DFT results

[HSE06 with independent particles] ScNbO4 (No. 80), wavelength: 193: absorption coefficient at 193 nm on HSE06's bands = 85.38 per μm, electronic permittivity by independent particles on HSE06's bands = 4.46, Abbe number on HSE06's bands = 27.8
[HSE06 with independent particles] CuScO2 (No. 13), wavelength: 193: absorption coefficient at 193 nm on HSE06's bands = 58.43 per μm, electronic permittivity by independent particles on HSE06's bands = 4.35, Abbe number on HSE06's bands = 18.4